Simulation summary

Calculations on Ga₂TiHfSb₂ in Imma with LDA (remark: doubtful: it includes the strain energy of another functional's geometry) yield an energy of mixing from TiGaSb and HfGaSb in the P4/nmm structure of 14.93 meV/atom.